Simulation summary

Crystal & Case & Theory & Remark & Quadrupole coupling C_Q of ²H [MHz] & Field-gradient asymmetry η \\
\hline
amorphous InGaZnO$_4$ with a low mass density of 5.53 g cm⁻³ & H atom (of a hydroxyl; nearest O at 0.988 and 1.79 Å; its O has Ga at 1.88 Å (which has 4 O), In at 2.18 Å (5 O)) at interstitial H (charge +1; as a hydroxyl; nearest metals Ga at 2.3 Å, In at 2.8 Å, In at 2.9 Å, In at 3.2 Å and In at 3.3 Å) & HSE06 on r2SCAN geometries & such values missed their lab check, which had only other elements; a learned potential made the glass & 0.228 & 0.10 \\